First-principles data

The (010) surface of ScHf2Sb (Cmcm) was studied in BEEF-vdW, on RPBE's structures, where its adsorption energy ΔE_O calculated with the BEEF-vdW functional equals -1.75 eV.

Within DFT (r2SCAN), rocksalt yttrium(II) oxide is found to have a density of 6.32 g cm⁻³, a decomposition energy (negative if stable) of 233 meV per atom, a cohesion energy of 6.47 eV/atom and a DOS at EF of 0.39 per eV per atom.